When antiperovskite SnBa3O is calculated with optB88-vdW (remark: doubtful: the differences between the cells may be largely numerical noise or rounding; without LO-TO splitting), the top optical phonon is 178 cm⁻¹. We ran DFT (LDA) on SiH3Br in Cmc21 (at 1 GPa) (remark: without LO-TO splitting) and found that its top optical phonon is 2201 cm⁻¹. We ran MACE-MPA-0 (machine-learned potential) on InIr2Zr in P4/mmm (remark: without LO-TO splitting) and found that its top optical phonon is 204 cm⁻¹. We ran rVV10 on ordered In0.25Ga0.75Te0.75Se0.25 in P3m1 (biaxial ε_∥ = +0.75%, (0001) plane) (remark: without LO-TO splitting) and found that its top optical phonon is 263 cm⁻¹. We ran r²SCAN+rVV10 on GeIBr in Pmn21 (remark: without LO-TO splitting) and found that its top optical phonon is 197 cm⁻¹. We ran HSE06+D3 on NiO2 in P63mc (biaxial ε_∥ = -1.5%, (0001) plane) (remark: without LO-TO splitting) and found that its top optical phonon is 739 cm⁻¹. We ran DFT-PBEsol on PtNb2 in I4/mcm (biaxial ε_∥ = +0.8%, (001) plane) (remark: without LO-TO splitting) and found that its top optical phonon is 270 cm⁻¹. We ran rev-vdW-DF2 on γ-GaSe in R3m (remark: without LO-TO splitting) and found that its top optical phonon is 297 cm⁻¹. In experiments on it, the highest zone-centre phonon is 307.4 cm⁻¹ (γ, single crystal, 298 K, A1 mode, Raman scattering).